{"formula": "NbRuSrBaO6", "sg": "R-3m, rhombohedral", "case": "2 + 2 superlattice", "xc": "PBEsol", "formation energy [eV/atom]": -2.57}
{"formula": "SnGeSi2C2", "sg": "I-4m2, tetragonal", "case": "1 + 1 superlattice", "xc": "LDA", "remark": "doubtful: it includes the strain energy of another functional's geometry", "formation energy [eV/atom]": 0.43}
{"formula": "Ga2CuNi3Ti2", "sg": "P3m1, trigonal", "xc": "PET-OMat-S (machine-learned potential)", "formation energy [eV/atom]": -0.44}
{"formula": "Sb3TeS", "sg": "P2/c, monoclinic", "case": "2 + 2 superlattice", "xc": "SCAN+rVV10", "remark": "doubtful: it includes the strain energy of another functional's geometry", "formation energy [eV/atom]": -0.06}